How well do first-principles methods describe NpPd2Ge2 (I4/mmm)?

### Lattice constant a
| source | value | notes |
|---|---|---|
| DFT-PBEsol | 4.113 Å | calculated |
| measured | 4.252 Å | ThCr2Si2 type, X-ray powder diffraction |

### Lattice constant c
| source | value | notes |
|---|---|---|
| DFT-PBEsol | 10.47 Å | calculated |
| measured | 10.11 Å | ThCr2Si2 type, X-ray powder diffraction |